First-principles data

IrPd₃Ge₂ (Ibam) by r2SCAN → interband ε_2 averaged over 800–2500 nm 15
Er4Os7Ge6 (Im-3m) by r2SCAN → ratio of absorption cross-section to particle volume for a small sphere suspended in water at wavelengths of 400 to 700 nm 13 μm²/μm³, ratio of absorption cross-section to particle volume for a small sphere suspended in water at wavelengths of 700 to 1350 nm 5.1 μm²/μm³
PdAu₄Sn (C2/m) by r2SCAN → single-crystal elastic constant C44 22.0 GPa, single-crystal elastic constant C55 20.0 GPa, single-crystal elastic constant C66 22.5 GPa, single-crystal elastic constant C15 -1.7 GPa, single-crystal elastic constant C25 1.2 GPa, single-crystal elastic constant C35 -22.4 GPa
Ti₂V₂Rh (I4/mmm) by r2SCAN → average volume per atom 14.6 Å³/atom
RbCu₃O₂ (P3̄m1) by r2SCAN → electron effective mass 1.30 mₑ
Y2SiO4S (Pbcm) by r²SCAN shifted to the HSE06 gap → photon energy hν at the 1 per micron onset of direct absorption 3.73 eV, calculated blueshift of the absorption onset from the bandgap 0.03 eV, photon energy hν at the 10 per micron onset of direct absorption 3.93 eV, direct optical absorption coefficient α at λ = 589 nm 0.00 per μm, theoretical maximum power conversion efficiency of a 0.5 μm thick solar cell from direct absorption 0.4 %
Tl₃Ce₃US₈ (R3̄m) by HSE06 → calculated band gap 2.30 eV
K₃AgZn₂F₉ (P3̄m1) by r2SCAN → average volume per atom 14.2 Å³/atom